r2SCAN run on AsTe2 in P-3m1, (10-10) surface, 14.3 Å film finished: E_surf = 0.14 J m-2
HSE06 run on PbTe2(001) slab in No. 58, 4.7 Å film (remark: doubtful: it includes the strain energy of another functional's geometry) finished: E_surf = 0.11 J m-2
HSE06 run on VMoAs4 in Cm, (010) surface, 6.5 Å film (remark: doubtful: it includes the strain energy of another functional's geometry) finished: E_surf = 1.55 J m-2
HSE06 run on TaRh3(0001) slab in No. 194, 11.0 Å film (remark: doubtful: it includes the strain energy of another functional's geometry) finished: E_surf = 2.64 J m-2